Computed values

- baddeleyite (zirconia), Nb_Zr–Si_Zr center, net charge -1, spin quantum number 1, approx. C1 local symmetry: PBEsol on HSE06 geometries N↑ − N↓ summed over all Nb atoms 1.29 electrons, N↑ − N↓ summed over all O atoms 0.45 electrons, N↑ − N↓ summed over all Si atoms 0.01 electrons, N↑ − N↓ summed over all Zr atoms 0.25 electrons